[LDA] ZrTaSTe3 (space group P3m1): density of states within about 0.2 eV of the Fermi energy = 0.670 states/eV per atom
[r2SCAN+SOC] Rb2WClI2Br3 (space group Fmm2), +1% uniaxial strain along [100], other dimensions held: density of states within about 0.2 eV of the Fermi energy = 0.952 states/eV per atom
[BEEF-vdW] Sn2ZrS4Te2 (space group P-3m1), -0.75% uniaxial strain along [11-20]: density of states within about 0.2 eV of the Fermi energy = 0.297 states/eV per atom
[rev-vdW-DF2] Hf2VS6 (space group R-3), -3% biaxial strain in the (0001) plane: density of states within about 0.2 eV of the Fermi energy = 0.457 states/eV per atom, spin polarization near the Fermi level = 86.06 %, maximum local spin moment = 0.963 μB, energy difference ΔE with respect to the unstrained lattice = 19.26 meV/atom, direction-averaged in-plane stress σip (positive for tension) = -5.195 GPa